First-principles data

Crystal; Symmetry; System; Theory; DOS within ~0.4 eV of E_F [states/eV per atom]
ordered NiSn0.25Si0.75; #25; -; PBEsol; 0.323
HgIn; #166; (0001) biaxial strain, ε_∥ = +2.4%; optB86b-vdW; 0.422
YNbMo4; #216; neutral Y on the Nb site, supercell of 24 atoms; PBE; 0.723
TaSTe; #119; neutral Ta self-interstitial, supercell of 24 atoms; r2SCAN; 0.382